Calculated properties

Q: What does DFT (r2SCAN) give for RhPd2Be3 (P4/mmm)?
A: The energy of formation is -0.7 eV/atom.

Q: What does DFT (r2SCAN) give for TiFeRuAl (No. 129)?
A: The energy of formation is -0.6 eV/atom.

Q: What does r2SCAN+U+rVV10 give for Rb2NbVCl6 (P-3m1)?
A: The energy of formation is -1.8 eV/atom.

Task: estimate the DFT-PBE result for Cr4Ru3Pt9 (No. 139).
Answer: energy of formation -0.2 eV/atom

Task: estimate the DFT (r2SCAN) result for Na6Hg5O8 (C2/m).
Answer: energy of formation -1.0 eV/atom

Task: estimate the r2SCAN+rVV10 result for BaPb3 (P63/mmc).
Answer: energy of formation -0.5 eV/atom
When BaPb3 (R-3m) is measured, the formation enthalpy is -42 kcal/mol (298 K).

Task: estimate the DFT-PBE result for La2CoVO6 (P21/c).
Answer: energy of formation -2.6 eV/atom

Q: What does DFT (r2SCAN) give for TlAlF4 (I4/mcm)?
A: The energy of formation is -3.3 eV/atom.